Simulation summary

formula  symmetry  functional  remark  mixing enthalpy with respect to I4mm LaPbO2Br and I4mm LaCdO2Br [meV/atom]
La2CdPbO4Br2  Amm2  SG4  doubtful: it includes the strain energy of another functional's geometry  -3.177